First-principles data

α-Al2O3 (R-3c), C on Al's site next to a vacancy of Al, charge +3, spin 5/2, about C1 symmetry, nucleus: O with 4 Al at 1.87 to 1.98 Å, 9.23 Å from the atom with the most spin by DFT-HSE06 => ¹⁷O principal hyperfine coupling constant (smallest in magnitude) -0.53 MHz, principal component of A(¹⁷O) with the second-largest magnitude -0.77 MHz, largest-magnitude principal value of the ¹⁷O hyperfine tensor -15.6 MHz, core correction A1c to the ¹⁷O Fermi-contact hyperfine coupling 4.16 MHz
monoclinic HfO2 (P21/c, monoclinic), C_O–W_Hf center, charge +1, spin 1/2, on the O site with 4 Hf at a mean 2.20 Å, about C1 symmetry, nucleus: O with 3 Hf at 2.03 to 2.14 Å, 2.9 Å from the atom with the most spin by DFT-HSE06 (remark: this charge is never the stable one) => ¹⁷O principal hyperfine coupling constant (smallest in magnitude) -3.51 MHz, principal component of A(¹⁷O) with the second-largest magnitude -3.61 MHz, largest-magnitude principal value of the ¹⁷O hyperfine tensor -14.1 MHz, core correction A1c to the ¹⁷O Fermi-contact hyperfine coupling 2.69 MHz
monoclinic O2Zr, Ge_Zr–Nb_Zr center, charge -2, spin 1/2, about C1 symmetry, nucleus: O with 1 Ge at 2.02 Å, 1 Zr at 2.05 Å and 1 Nb at 2.06 Å, 2.06 Å from the atom with the most spin by DFT-HSE06 => ¹⁷O principal hyperfine coupling constant (smallest in magnitude) -4.13 MHz, principal component of A(¹⁷O) with the second-largest magnitude 7.21 MHz, largest-magnitude principal value of the ¹⁷O hyperfine tensor 7.97 MHz, core correction A1c to the ¹⁷O Fermi-contact hyperfine coupling 1.42 MHz